BaSrTe2 (space group R3m), Sb substituting for Te (site 2 of 2), 1 in 14 by BLYP+D3 → total magnetization of the cell 1 Bohr magnetons, maximum site-projected spin moment 0.615 Bohr magnetons
Na$_{2}$KAsI$_{6}$ (space group R3), point defect $\mathrm{Ge_{As}}$, 1 in every 4 substituted by vdW-DF-C09 → total magnetization of the cell 1 Bohr magnetons, maximum site-projected spin moment 0.161 Bohr magnetons
trigonal silver fulminate (AgNCO) (space group R-3), point defect $\mathrm{P_{O}}$, 1 in every 6 substituted by AM05 (remark: doubtful) → total magnetization of the cell 0.500 Bohr magnetons, maximum site-projected spin moment 0.219 Bohr magnetons
Ruddlesden–Popper Sn$_{2}$Ba$_{3}$O$_{7}$, point defect $\mathrm{In_{Sn}}$, 1 in every 4 substituted by r²SCAN+rVV10 → total magnetization of the cell 1 Bohr magnetons, maximum site-projected spin moment 0.171 Bohr magnetons
Al$_{2}$In$_{4}$NP$_{5}$ (space group Pm), point defect $\mathrm{Sn_{P}}$ (site 4 of 5), 1 in every 10 substituted by HSE (remark: doubtful) → total magnetization of the cell 0.250 Bohr magnetons, maximum site-projected spin moment 0.067 Bohr magnetons
TaScSr$_{2}$O$_{6}$ (space group C2/m), point defect $\mathrm{Re_{Ta}}$, 1 in every 4 substituted by mTASK → total magnetization of the cell 2 Bohr magnetons, maximum site-projected spin moment 1.738 Bohr magnetons
Hg5SSeTe3 (space group Cm), neutral Hg vacancy (next to 4 Te), 30-atom cell by GGA-PBEsol (remark: doubtful) → total magnetization of the cell 0.171 Bohr magnetons, maximum site-projected spin moment 0.010 Bohr magnetons
zinc-blende GaAs (space group F-43m), V substituting for Ga, 1 in 16 by LDA → total magnetization of the cell 2 Bohr magnetons, maximum site-projected spin moment 1.928 Bohr magnetons
CuCNS (space group P6$_{3}$mc), point defect $\mathrm{Hg_{Cu}}$, 1 in every 8 substituted by r²SCAN+rVV10 (remark: doubtful) → total magnetization of the cell 0.125 Bohr magnetons, maximum site-projected spin moment 0.027 Bohr magnetons
FeAlF6 (space group P-31c), neutral Fe vacancy, 48-atom cell by r²SCAN+rVV10 → total magnetization of the cell 28 Bohr magnetons, maximum site-projected spin moment 4.201 Bohr magnetons
Mg$_{2}$CaPAs (space group P3m1), point defect $\mathrm{V_{Mg}}^{×}$ (next to 1 As and 3 P), 30-atom supercell by r²SCAN (remark: doubtful) → total magnetization of the cell 0.333 Bohr magnetons, maximum site-projected spin moment 0.045 Bohr magnetons
Ruddlesden-Popper Sr2TiO4 (space group I4/mmm), K substituting for Sr, 1 in 10 by r²SCAN → total magnetization of the cell 1 Bohr magnetons, maximum site-projected spin moment 0.119 Bohr magnetons